{"formula": "Mn3FeAl4 intermetallic", "sg": "P4/mmm", "xc": "PBEsol+DMFT at 600 K with a fixed double counting, paramagnetic", "paramagnet's gap by DMFT [eV]": 0.0, "largest instantaneous local moment along one axis by DMFT [μB]": 2.97, "paramagnet's largest lasting local moment along one axis by DMFT [μB]": 2.57}